Calculated properties

| Formula | Symmetry | Functional | Remark | Enthalpy of formation [eV atom⁻¹] |
|---|---|---|---|---|
| Sr2SeTe | P4/mmm, tetragonal | PET-OMat-S (machine-learned potential) | - | -1.87 |
| Nb4InC2O | P-6m2, hexagonal | HSE06 | doubtful: it includes the strain energy of another functional's geometry | -0.90 |
| Ti4Mn | I4/m, tetragonal | PBEsol | - | -0.14 |
| LiAlS2 | I-42d, tetragonal | MS2 | doubtful: it includes the strain energy of another functional's geometry | -1.44 |
| Mn2Pb3Se2Te3 | R3m | r²SCAN | not the ground state | -0.57 |
| Y2CSe | P63/mmc | PBEsol | - | -1.22 |
| Y2Lu2O | P4/mmm | BEEF-vdW | - | -1.10 |
| LaPdGaSi | R3m, rhombohedral | optB88-vdW | - | -0.78 |
| Hf3ZrCN3 | Pmmm, orthorhombic | MS0 | - | -1.62 |
| Sc5SbP4 | Immm, orthorhombic | AM05 | doubtful: it includes the strain energy of another functional's geometry | -1.34 |
| Ba6Bi3IBr2 | C2/m | SevenNet-l3i5 (machine-learned potential) | - | -1.44 |
| AgZn2InO4 | I-42m | HSE06 | - | -1.19 |
| Zr3ScIn2Al2 | I4mm | HSE06 | - | -0.47 |
| InAl3AsSb3 | R3m | HSE06 | - | -0.30 |
| Hg2AgInSe4 | I-42m, tetragonal | PET-OMAD-S (machine-learned potential) | - | -0.28 |
| MgZnO2 | Pmmn, orthorhombic | MS-B86bl | doubtful: it includes the strain energy of another functional's geometry | -1.89 |
| Ta2WAl9 | Fmmm, orthorhombic | LDA | doubtful: it includes the strain energy of another functional's geometry | -0.25 |
| V4WRu | Cmmm, orthorhombic | PBEsol | - | -0.23 |
| K2CdTe2 | Ibam, orthorhombic | r2SCAN+SOC | - | -1.04 |
| VPd2 | Cmcm | PBEsol | - | -0.27 |
| Hf2MoAg | P4/mmm, tetragonal | r²SCAN | - | -0.10 |
| Mg2LaAs2 | P-3m1, trigonal | HSE06 | doubtful: it includes the strain energy of another functional's geometry | -1.11 |
| SrCu5 | F-43m, cubic | MS-B86bl | - | 0.12 |
| TiMnAlGa | I4/mmm, tetragonal | r²SCAN | doubtful | -0.39 |